* Mg4NiPd2 (R-3m): DFT-r2SCAN avg. Bader charge (Mg) 1.52 e, avg. Bader charge (Ni) -1.13 e, avg. Bader charge (Pd) -2.47 e
* LaMg14Al (Amm2, orthorhombic): DFT-r2SCAN avg. Bader charge (La) -0.12 e, avg. Bader charge (Mg) 0.21 e, avg. Bader charge (Al) -2.84 e
* AuTi3S6 (R-3): DFT-r2SCAN avg. Bader charge (Au) 0.38 e, avg. Bader charge (Ti) 1.80 e, avg. Bader charge (S) -0.96 e
* C6N3S2F8 (P-1): r²SCAN+rVV10 avg. Bader charge (C) 1.26 e, avg. Bader charge (N) -1.26 e, avg. Bader charge (S) 0.72 e, avg. Bader charge (F) -0.65 e
* C9H20N4 (Cmc2_1, orthorhombic): r²SCAN+rVV10 avg. Bader charge (C) 0.05 e, avg. Bader charge (H) 0.07 e, avg. Bader charge (N) -0.48 e
* CsLuZnTeSe2 (Cmcm): r²SCAN+rVV10 avg. Bader charge (Cs) 0.80 e, avg. Bader charge (Lu) 1.90 e, avg. Bader charge (Zn) 0.63 e, avg. Bader charge (Te) -0.98 e, avg. Bader charge (Se) -1.18 e
* WMoTe2Se2 (P3m1): r²SCAN+rVV10 avg. Bader charge (W) 0.95 e, avg. Bader charge (Mo) 0.87 e, avg. Bader charge (Te) -0.32 e, avg. Bader charge (Se) -0.58 e
* FeCoP2 (P21/m): DFT-r2SCAN avg. Bader charge (Fe) 0.34 e, avg. Bader charge (Co) 0.23 e, avg. Bader charge (P) -0.29 e
* MnZnSb (P2_1/m, monoclinic): DFT-r2SCAN avg. Bader charge (Mn) 0.49 e, avg. Bader charge (Zn) 0.12 e, avg. Bader charge (Sb) -0.61 e
* Sr3Pd4Ge4 (I-43m, cubic): DFT-r2SCAN avg. Bader charge (Sr) 1.38 e, avg. Bader charge (Pd) -0.73 e, avg. Bader charge (Ge) -0.30 e
* BaAlSn2 (Cmcm, orthorhombic): DFT-r2SCAN avg. Bader charge (Ba) 1.27 e, avg. Bader charge (Al) 0.87 e, avg. Bader charge (Sn) -1.07 e
* Hf3SiO8 (I-42m, tetragonal): DFT-r2SCAN avg. Bader charge (Hf) 2.75 e, avg. Bader charge (Si) 3.31 e, avg. Bader charge (O) -1.45 e
* BaLa2Pt9 (R-3m, rhombohedral): DFT-r2SCAN avg. Bader charge (Ba) 1.31 e, avg. Bader charge (La) 1.63 e, avg. Bader charge (Pt) -0.51 e
* SrCPH6I3 (Pm): DFT-r2SCAN avg. Bader charge (Sr) 1.56 e, avg. Bader charge (C) -0.78 e, avg. Bader charge (P) 2.68 e, avg. Bader charge (H) -0.19 e, avg. Bader charge (I) -0.77 e
* Ca2YMg6 (P6/mmm, hexagonal): DFT-r2SCAN avg. Bader charge (Ca) 1.20 e, avg. Bader charge (Y) 1.08 e
* Sc3GeN (Pm-3m, cubic): DFT-r2SCAN avg. Bader charge (Sc) 1.47 e, avg. Bader charge (Ge) -2.33 e, avg. Bader charge (N) -2.08 e